{"compound": "subsurface interstitial H under the Si-terminated C49-TiSi2(021) surface", "system": "axes a < c < b, 1.2 H atoms/nm², most stable site up to 2.37 Å deep", "method": "rev-vdW-DF2", "remark": "this method missed its lab check on pure metals; the real surface would probably be partly covered by its own adatoms", "absorption energy (H taken from gaseous ½ H2, negative if exothermic) [eV]": 0.51, "energy relative to H on the surface [eV]": 0.87}
{"compound": "amorphous oxide with a metal composition of In:Ga:Zn = 10:1:1", "system": "O atom (bonded to 2 In and 1 Ga; 3.20 Å from the defect) at an O vacancy with one H 3.1 Å away (charge -1; as H on metal; the missing O was bonded to 4 In; the metals nearest to the vacant site are In at 1.7 Å, In at 1.9 Å, In at 2.2 Å, In at 3.1 Å and In at 3.7 Å)", "method": "DFT-r2SCAN", "remark": "such values missed their lab check; a learned potential made the glass; it may ionize in a larger cell; metals trap two of the electrons, and in HSE06 such forms are almost never as stable as charge +1", "quadrupole coupling C_Q of ¹⁷O [MHz]": 3.29, "field-gradient asymmetry η": 0.68}
{"compound": "amorphous oxide with a metal composition of In:Ga:Zn = 3:2:1", "system": "O atom (bonded to 2 In and 1 Zn; 2.95 Å from the defect) at an O vacancy holding one H (charge -1; as H on metal; the missing O was bonded to 3 In; nearest metals In at 1.9 Å, In at 2.0 Å, In at 2.4 Å, In at 3.0 Å and Ga at 3.5 Å)", "method": "DFT-r2SCAN", "remark": "not checked against measurements; a learned potential made the glass; metals trap two of the electrons, and in HSE06 such forms are almost never as stable as charge +1; without the cell's charged background, about 0.2 eV higher per unit of positive charge; with the core hole its sign may differ", "initial-state O 1s binding-energy shift (relative to its element's mean in the defect-free film) [eV]": -0.08, "initial-state O 1s binding-energy shift (relative to the same atom without the defect) [eV]": 0.14}
{"compound": "solid Cr(C7H5F3)(CO)3 (C7H5F3 has SMILES FC(F)(F)c1ccccc1)", "system": "molecular crystal, space group P21/c, Z = 4 in the primitive cell", "method": "r2SCAN-D4//rev-vdW-DF2", "remark": "the same calculation in rev-vdW-DF2 missed its lab check on differences between like compounds; melting and decomposition are ignored; this method overstates metal-organics' vapor pressures, on average over tenfold; a free molecule wasn't fully relaxed; a very soft mode may overstate the entropy and pressure", "log10 of the vapor pressure in Pa (25 °C)": 0.2, "log10 of the vapor pressure in Pa (75 °C)": 2.5, "log10 of the vapor pressure in Pa (125 °C)": 4.3, "sublimation temperature at a vapor pressure of 1 Torr [K]": 338}
{"compound": "an extra Bi atom in amorphous W4N", "system": "relaxed from the largest voids, mean over sites", "method": "PBEsol on r2SCAN geometries", "remark": "not checked against measurements; a learned potential made the glass; the glass settled further at some sites", "solution energy (against bulk Bi) [eV]": 3.01}
{"compound": "Si/1T-SnS₂ monolayer (single adatom)", "method": "transition-state theory on HSE06//r2SCAN+rVV10 with r2SCAN+rVV10's prefactor", "remark": "the same calculation in r2SCAN+rVV10 missed its lab check on barriers; may depend on the cell and k-mesh", "rate per path of hopping in the easiest direction (25 °C) [s⁻¹]": 9e+06, "rate per path of hopping in the easiest direction (100 °C) [s⁻¹]": 1.3e+08, "rate per path of hopping in the easiest direction (250 °C) [s⁻¹]": 2.8e+09, "rate per path of hopping in the easiest direction (400 °C) [s⁻¹]": 1.6e+10}
{"compound": "aqueous cleavage of the Ge-O bond of Ge(GeH3)3-OH (a cluster model of germanium) by water", "system": "associative pathway in pure water, 3 extra explicit H2O", "method": "ωB97M-V/SMD//B3LYP-D4", "remark": "this method missed its lab check", "Gibbs energy barrier at 25 °C (largest rise from the reactants or any minimum reached first) [kJ/mol]": 106.8, "log10 of the Eyring rate per bond in s⁻¹ (25 °C, in pure water)": -5.9}
{"compound": "Ta(NH₂)Br₅_ads → Ta(HBr)(NH)Br₄_ads on TaN(101̄1) (ε phase, N surface termination)", "method": "harmonic transition-state theory on r2SCAN+rVV10//rev-vdW-DF2", "remark": "the same calculation in rev-vdW-DF2 missed its lab check on barriers; only an estimate, as no saddle converged", "log10 of the forward rate constant in s⁻¹ (200 °C)": -1.3, "log10 of the forward rate constant in s⁻¹ (300 °C)": 1.3, "log10 of the forward rate constant in s⁻¹ (400 °C)": 3.2}
{"compound": "amorphous In-Ga-Zn oxide (In:Ga:Zn = 1:1:2)", "system": "H atom (neighbours Ga at 1.64 Å (which has 4 O), In at 2.21 Å (4 O); nearest O at 2.40 and 2.51 Å) at interstitial H (charge -1; as H on metal; nearest metals Ga at 1.6 Å, In at 2.2 Å, Zn at 2.6 Å, Zn at 2.7 Å and Ga at 3.6 Å)", "method": "HSE06 on r2SCAN geometries", "remark": "such values missed their lab check, which had only other elements; a learned potential made the glass; usually not the lowest form at this charge; includes a lasting rearrangement of the glass", "quadrupole coupling C_Q of ²H [MHz]": 0.052, "field-gradient asymmetry η": 0.37}
{"compound": "alpha-aluminum trifluoride", "system": "Co in an interstitial position", "method": "DFT-HSE06", "remark": "a lower state may be missing; less sure for a partly filled d or f shell; a charge may not be stable; the host's gap may be too narrow; this method missed its lab check", "transition level below conduction band (-1/-2) [eV]": 0.13}
{"compound": "2×1-reconstructed 3C-SiC(001) surface, otherwise fully H-terminated", "system": "reaction H2O(g) → OH* + H* (dissociative adsorption) at the two atoms of one dimer (bare Si and bare Si), surface supercell of 1.52 nm²", "method": "r2SCAN+rVV10", "remark": "not checked against measurements", "adsorption energy before reaction (negative if bound) [eV]": -1.29, "reaction energy (from the separated reactants to the product) [eV]": -4.00}
{"compound": "iridium (Ir)", "space_group": "Fm3̄m", "system": "randomly distributed Ti_Ir substitutional defects, 2.9 defects per 100 lattice sites, static lattice, directionally averaged", "method": "LDA + Kubo-Greenwood on PBEsol geometries", "remark": "spin-orbit coupling, which is left out, would probably raise it", "residual resistivity [μΩ cm]": 8.4, "residual resistivity per defect concentration [μΩ cm per % of sites]": 2.9}
{"compound": "atomic Al adsorbed on Al-terminated Ni2Al3(10-11)", "method": "r2SCAN+rVV10//rev-vdW-DF2", "remark": "the same calculation in rev-vdW-DF2 missed its lab check", "formation energy (against Al(s)) [eV]": 0.00}
{"compound": "α-cristobalite SiO₂(101) slab bearing 4.9 single silanols (≡Si-OH) per square nanometer of surface", "system": "band of the O-H stretch of weakly hydrogen-bonded OH bonded to Si and Sn (one mode per cell) at the reacting site after the step Sn-O-H* + HfCl4 → Sn-O-HfCl3* + HCl (earlier: SnCl4 binds at O-H and loses Cl as HCl, then H2O replaces the grafted group's Cl with OH, releasing HCl (three times)), simulation cell of 1.6 nm²", "method": "DFT-PBEsol", "remark": "not checked against measurements; the product may have lower forms; rough, from few k-points", "infrared intensity (per cell, summed over both in-plane directions) [km/mol]": 750}
{"compound": "fluorinated m-HfO₂(1̄11) slab with F coverage of 18.3 nm⁻²", "system": "one impact of a neutral 25 eV Ne atom, incident at 0° to the surface normal, trajectory 1.14 Å from F (height 1.0 Å above the top) and 1.30 Å from Hf (depth 0.5 Å below the top), 0 K slab, snapshot at peak projectile force", "method": "PBEsol on r2SCAN geometries", "remark": "not checked against measurements; one trajectory, not a mean", "potential energy (relative to the slab at rest and the projectile far away) [eV]": 5.42}
{"compound": "dissociation of adsorbed WOF into adsorbed WF and O on F-covered, Si-terminated tetragonal WSi₂(112) (9.6 F nm⁻²)", "system": "A = 1.24 nm²", "method": "r2SCAN+rVV10//rev-vdW-DF2", "remark": "the same calculation in rev-vdW-DF2 missed its lab check on clean surfaces' barriers; the surface itself rearranges; the barrier may be too high, as the path starts above the reactants' lowest state; may include a further rebuilding of the surface", "reverse activation barrier from the separately adsorbed products [eV]": 1.79}
{"compound": "Ru", "space_group": "P63/mmc", "system": "free-standing 0.68 nm thick (11-20) film, 5 atomic layers, with 5 H atoms/nm² adsorbed in an ordered layer on the top face", "method": "PBEsol on rescaled r2SCAN geometries", "remark": "functionals differ widely on its moments", "density of states at the Fermi level (per atom of the conductor) [states/(eV atom)]": 1.45}
{"compound": "Al(Me-amd)Cl* → Al(Me-amd)* + Cl* on the Al/Ru-terminated RuAl(110) surface", "system": "Me-amd: N,N'-dimethylacetamidinate", "method": "rev-vdW-DF2", "remark": "this method missed its lab check", "activation barrier from the adsorbed reactant [eV]": 0.16}
{"compound": "(0001)-oriented β-Si₃N₄ capped with F and NH at respective areal densities of 6.0 and 6.0 per nm²", "system": "etch step (*N)SiF3 + H(g) → *N• + SiHF3(g) (H• breaking the last Si-N back bond, from the Si side; once the site has reacted with 2 HF), in-plane cell area of 1.50 nm²", "method": "transition-state theory on HSE06-D3(BJ)//r2SCAN+rVV10 with a CCSD(T) cluster correction", "remark": "this method missed its lab check on barriers; a lower path may exist; semilocal DFT tends to lower or remove radicals' barriers", "log10 of the rate of crossing the barrier in s⁻¹ (from the gas at 1 Torr, per free site, 25 °C)": -16.5, "log10 of the rate of crossing the barrier in s⁻¹ (from the gas at 1 Torr, per free site, 250 °C)": -7.4, "log10 of the rate of crossing the barrier in s⁻¹ (from the gas at 1 Torr, per free site, 600 °C)": -2.6}
{"compound": "bare Mo(110)", "system": "C atom (bonded to 3 C, and to Mo of the surface) of intact adsorbed Ru(EtCp)2, coverage 0.89 per nm²", "method": "RPBE ΔSCF on r2SCAN+rVV10 geometries", "remark": "not checked against measurements; partly dissociated, with a bond stretched by over 18%", "core-level C 1s binding-energy shift (relative to C bonded to 3 C and Ru in gaseous Ru(EtCp)2, after adding the adsorbate-free surface's work function) [eV]": -0.89}
{"compound": "gaseous ScCl(NHtBu)", "system": "name: (tert-butylamido)chloroscandium", "method": "ωB97M-V//ωB97X-D3(BJ)", "remark": "not checked against measurements", "adiabatic ionization energy [eV]": 5.78}
{"compound": "amorphous Ga2O3", "system": "O atom (bonded to 3 Ga; 3.67 Å from the defect) at interstitial H (charge -1; as H on metal; nearest metals Ga at 1.7 Å, Ga at 1.8 Å, Ga at 2.6 Å, Ga at 2.9 Å and Ga at 3.2 Å)", "method": "DFT-r2SCAN", "remark": "not checked against measurements; a learned potential made the glass; usually not the lowest form at this charge; without the cell's charged background, about 0.2 eV higher per unit of positive charge; with the core hole its sign may differ", "initial-state O 1s binding-energy shift (relative to its element's mean in the defect-free film) [eV]": -0.64, "initial-state O 1s binding-energy shift (relative to the same atom without the defect) [eV]": -0.32}
{"compound": "indium zinc oxide (amorphous, 1 In per 1 Zn)", "system": "O atom (bonded to 1 In and 3 Zn; 2.79 Å from the defect) at an O vacancy (charge +2; the missing O was bonded to 2 In and 2 Zn; nearest metals Zn at 2.1 Å, Zn at 2.2 Å, In at 2.3 Å, In at 2.8 Å and In at 3.3 Å)", "method": "HSE06 on r2SCAN geometries", "remark": "such values missed their lab check; a learned potential made the glass", "quadrupole coupling C_Q of ¹⁷O [MHz]": 1.76}
{"compound": "hydroxyl-covered MgO(111) with a starting bridging OH coverage of 13.1 nm⁻², after ligand exchange of 6.6 OH per nm² for F", "system": "cell area 0.92 nm²", "method": "r2SCAN+rVV10", "mean Bader charge (added F bonded to 3 Mg) [e]": -0.92, "mean F-Mg bond length (added F bonded to 3 Mg) [Å]": 1.981}
{"compound": "Mn_B defect in a freestanding h-BN monolayer", "method": "DFT-HSE06", "remark": "such values missed their lab check", "transition level above valence band (+1/0) [eV]": 0.62, "transition level relative to the vacuum level (+1/0) [eV]": -5.95, "transition level above valence band (0/-1) [eV]": 3.36, "transition level relative to the vacuum level (0/-1) [eV]": -3.20}
{"compound": "wurtzite-phase GaN(0001) capacitor with SrO-terminated SrVO₃(001) top and bottom electrodes shorted together", "system": "8 cation planes thick, cubic perovskite SrVO3 strained to fit the film, abrupt single-domain model, planes counted from the interface that the polarization points away from", "method": "r2SCAN+rVV10", "remark": "not checked against measurements; an electrode reconstructed", "mean cation Bader charge in cation plane 1 [e]": 1.56, "mean cation Bader charge in cation plane 2 [e]": 1.62, "mean cation Bader charge in cation plane 3 [e]": 1.62, "mean cation Bader charge in cation plane 4 [e]": 1.62, "mean cation Bader charge in cation plane 5 [e]": 1.62, "mean cation Bader charge in cation plane 6 [e]": 1.62}
{"compound": "otherwise Cl-passivated Ge(001)-2×1 surface", "system": "reaction SiCl4(g) → SiCl3* + Cl* (dissociative adsorption) at the two atoms of one dimer (bare Ge and bare Ge), surface supercell of 2.56 nm²", "method": "HSE06-D3(BJ)//r2SCAN+rVV10", "remark": "not checked against measurements", "adsorption energy before reaction (negative if bound) [eV]": -0.77, "reaction energy (from the separated reactants to the product) [eV]": -1.52}
{"compound": "amorphous InGaZnO₄ bearing 6.9 OH groups per square nanometer", "system": "C atom (bonded to 3 H and In; C-In 2.20 Å) of intact adsorbed (3-dimethylaminopropyl)dimethylindium, at a coverage of 0.86/nm²", "method": "r2SCAN+rVV10", "remark": "one small patch, and a learned potential made the glass; the surface is metastable, as it has a lower form; partly dissociated, with a bond stretched by over 18%; a bond of the surface opens", "shortest bond length C-H [Å]": 1.09, "longest bond length C-H [Å]": 1.10, "height above the adsorbate-free surface's top heavy atom [Å]": 1.0}
{"compound": "gallium(III) nitride (GaN)", "system": "pair made of a Mg-for-Ga substitution and a Cd-for-Ga substitution, charge -1, spin 1/2, about Cs symmetry, nucleus: Ga with 4 N at 1.93 to 1.96 Å, 5.12 Å from the atom with the most spin, mean of 2 alike", "method": "DFT-HSE06", "remark": "the isotropic part lacks core polarization", "isotropic ⁶⁹Ga hyperfine coupling a [MHz]": -9.65, "axial ⁶⁹Ga hyperfine coupling b (A∥ = a + 2b) [MHz]": 1.74}
{"compound": "gaseous AsClBr", "system": "name: bromochloroarsenic", "method": "G0W0@ωB97X-D3(BJ)//ωB97X-D3(BJ)", "remark": "not checked against measurements", "binding energy of occupied level 1 (counted from the highest, with levels of like energy grouped) [eV]": 8.8, "binding energy of occupied level 2 (counted from the highest, with levels of like energy grouped) [eV]": 11.0, "binding energy of occupied level 3 (counted from the highest, with levels of like energy grouped) [eV]": 11.2, "binding energy of occupied level 4 (counted from the highest, with levels of like energy grouped) [eV]": 11.3, "binding energy of occupied level 5 (counted from the highest, with levels of like energy grouped) [eV]": 11.6, "binding energy of occupied level 6 (counted from the highest, with levels of like energy grouped) [eV]": 12.5}
{"compound": "an O vacancy holding one H in amorphous In-Hf-Zn oxide (In:Hf:Zn = 3:1:2)", "system": "mean over sites, Fermi level at the conduction band minimum, against ½O2 and ½H2", "method": "DFT-HSE06", "remark": "a learned potential made the glass; not checked against measurements; some of its traps are shallow in r2SCAN, and may ionise in a larger cell; at some sites another trap is over 1 eV lower", "formation energy (charge -1) [eV]": 4.36}
{"compound": "adsorbate-free TiN(100)", "system": "one impact of a neutral 5 eV H atom, incident along the normal, aimed at a point 0.1 Å from the highest Ti atom, on a line that passes 0.10 Å from Ti 0.2 Å below the top and 0.10 Å from N 2.2 Å below the top, slab at 0 K, at the moment of the greatest force on the projectile", "method": "PBEsol on r2SCAN geometries", "remark": "not checked against measurements; one trajectory, not a mean; leaves out the loss to the electrons, which may be larger", "potential energy (relative to the slab at rest and the projectile far away) [eV]": 4.90}